{"formula": "Ga8SiO14", "sg": "Pmc21, no. 26", "case": "atoms: as cut", "xc": "G0W0 from r²SCAN", "calculated band gap by G0W0 [eV]": 5.03}